First-principles data

* amorphous SiO2 with 4.1 OH per nm², surface O atom (bonded to Si, and to Si of the adsorbate; 0.4 Å below the adsorbate-free surface's top heavy atom) beside the adsorbed product of the step O-H* + SiH2(NHtBu)2 → O-SiH2(NHtBu)* + tBuNH2, coverage 0.69 per nm²: PBEsol ΔSCF on r2SCAN+rVV10 geometries (remark: its lab check passed, but had no case like this; one small patch, and a learned potential made the glass; the surface is metastable, as it has a lower form; the product may have lower forms) O 1s binding energy (referenced to the vacuum level of the adsorbate-free surface, calibrated to one measured line) 538.03 eV, O 1s relative binding energy (substrate line set to zero) -0.13 eV